DFT results

At the r2SCAN, harmonic level, RbKPdP₂ (Cmcm, No. 63) (element: Rb) shows a minimum optical phonon frequency at q = 0 (r2SCAN, imaginary given as negative) of 55 1/cm, a highest Γ-point phonon frequency without LO-TO splitting (r2SCAN) of 505 1/cm, a min. cell-doubling phonon freq. (r2SCAN, imaginary as negative) of 39 1/cm, a most negative vibrational frequency with the r2SCAN meta-GGA (0 if all frequencies are real) of 0 1/cm, a highest r2SCAN phonon frequency of 506 1/cm and a first moment of the normalized r2SCAN phonon density of states of 156 1/cm. At the r2SCAN, harmonic level, CuBO₂ (I4̄2d, No. 122) shows a minimum optical phonon frequency at q = 0 (r2SCAN, imaginary given as negative) of 108 1/cm, a highest Γ-point phonon frequency without LO-TO splitting (r2SCAN) of 940 1/cm, a min. cell-doubling phonon freq. (r2SCAN, imaginary as negative) of 84 1/cm, a most negative vibrational frequency with the r2SCAN meta-GGA (0 if all frequencies are real) of 0 1/cm, a highest r2SCAN phonon frequency of 1062 1/cm and a first moment of the normalized r2SCAN phonon density of states of 497 1/cm. At the harmonic phonons (r2SCAN, with PBE+U's Born charges) level, Ca₄MnO₆ (R3̄c, No. 167) (element: Ca) shows a minimum optical phonon frequency at q = 0 (r2SCAN, imaginary given as negative) of 119 1/cm, a highest Γ-point phonon frequency without LO-TO splitting (r2SCAN) of 623 1/cm, a min. cell-doubling phonon freq. (r2SCAN, imaginary as negative) of 89 1/cm, a most negative vibrational frequency with the r2SCAN meta-GGA (0 if all frequencies are real) of 0 1/cm, a highest r2SCAN phonon frequency of 625 1/cm and a first moment of the normalized r2SCAN phonon density of states of 333 1/cm. According to r2SCAN, harmonic, cubic perovskite SrPdH₃ has a minimum optical phonon frequency at q = 0 (r2SCAN, imaginary given as negative) of 130 1/cm, a highest Γ-point phonon frequency without LO-TO splitting (r2SCAN) of 1034 1/cm, a min. cell-doubling phonon freq. (r2SCAN, imaginary as negative) of 93 1/cm, a most negative vibrational frequency with the r2SCAN meta-GGA (0 if all frequencies are real) of 0 1/cm, a highest r2SCAN phonon frequency of 1057 1/cm and a first moment of the normalized r2SCAN phonon density of states of 543 1/cm. At the r2SCAN+rVV10, harmonic level, scandium oxychloride (P4/nmm, No. 129) shows a minimum optical phonon frequency at q = 0 (r2SCAN, imaginary given as negative) of 65 1/cm, a highest Γ-point phonon frequency without LO-TO splitting (r2SCAN) of 630 1/cm, a min. cell-doubling phonon freq. (r2SCAN, imaginary as negative) of 30 1/cm, a most negative vibrational frequency with the r2SCAN meta-GGA (0 if all frequencies are real) of 0 1/cm, a highest r2SCAN phonon frequency of 714 1/cm and a first moment of the normalized r2SCAN phonon density of states of 302 1/cm. At the r2SCAN, harmonic level, antifluorite lithium telluride (Fm3̄m, No. 225) shows a minimum optical phonon frequency at q = 0 (r2SCAN, imaginary given as negative) of 251 1/cm, a highest Γ-point phonon frequency without LO-TO splitting (r2SCAN) of 301 1/cm, a min. cell-doubling phonon freq. (r2SCAN, imaginary as negative) of 57 1/cm, a most negative vibrational frequency with the r2SCAN meta-GGA (0 if all frequencies are real) of 0 1/cm, a highest r2SCAN phonon frequency of 400 1/cm and a first moment of the normalized r2SCAN phonon density of states of 214 1/cm. According to r2SCAN+rVV10, harmonic, LiSrBr₃ (Cmcm, No. 63) (element: Li) has a minimum optical phonon frequency at q = 0 (r2SCAN, imaginary given as negative) of 62 1/cm, a highest Γ-point phonon frequency without LO-TO splitting (r2SCAN) of 334 1/cm, a min. cell-doubling phonon freq. (r2SCAN, imaginary as negative) of 34 1/cm, a most negative vibrational frequency with the r2SCAN meta-GGA (0 if all frequencies are real) of 0 1/cm, a highest r2SCAN phonon frequency of 345 1/cm and a first moment of the normalized r2SCAN phonon density of states of 121 1/cm. According to r2SCAN, harmonic, NaBiTe₂ (R3̄m, No. 166) (element: Na) has a minimum optical phonon frequency at q = 0 (r2SCAN, imaginary given as negative) of 61 1/cm, a highest Γ-point phonon frequency without LO-TO splitting (r2SCAN) of 143 1/cm, a min. cell-doubling phonon freq. (r2SCAN, imaginary as negative) of 26 1/cm, a most negative vibrational frequency with the r2SCAN meta-GGA (0 if all frequencies are real) of 0 1/cm, a highest r2SCAN phonon frequency of 172 1/cm and a first moment of the normalized r2SCAN phonon density of states of 88 1/cm.